free-standing (0001) film of 2 cation layers cut from hexagonal (P-3m1) La2O3, indexed on a 3.9 × 3.9 × 6.1 Å cell, bare by r2SCAN on r2SCAN+rVV10 geometries (remark: not checked against measurements) -> surface energy (mean of both faces) 0.79 J/m2, energy relative to the bulk hexagonal (P-3m1) phase 661.3 meV per cation, magnitude of the difference between its faces' vacuum levels 0.00 eV